| compound | space group | method | bulk modulus B [GPa] |
|---|---|---|---|
| Sr2YS3 | P63/mmc | r2SCAN+rVV10 | 67 |
| Mg₁₈GeSe₆S₁₃ | R3, No. 146 | r2SCAN+rVV10 | 76 |
| MgMnO2 | R-3m | r2SCAN+U | 163 |
| TaGaF₆ | R3̄, No. 148 | r2SCAN meta-GGA | 21 |
| Mg₁₇Rb₂Te₁₈ | P4̄m2, No. 115 | r2SCAN+rVV10 | 36 |
| AcNaS₂ | R3̄m, No. 166 | r2SCAN+rVV10 | 39 |
| ScSF | P4₂/mmc, No. 131 | r2SCAN meta-GGA | 97 |
| Ga₃Mg₂Ag₂NaS₈ | P2, No. 3 | r2SCAN meta-GGA | 59 |